Zn8S3Se2Te3 (space group Pm), Sb substituting for Se (site 2 of 2), 1 in 4
functional: mBEEF
calculated E<sub>gap</sub> (HOMO-LUMO): 0.000 eV

trigonal ordered Cd<sub>0.875</sub>Hg<sub>0.125</sub>S<sub>0.75</sub>Te<sub>0.25</sub> (space group P3m1), Cl<sub>S</sub> center (site 1 of 6), 1 in 18
functional: HSE06
calculated E<sub>gap</sub> (HOMO-LUMO): 0.000 eV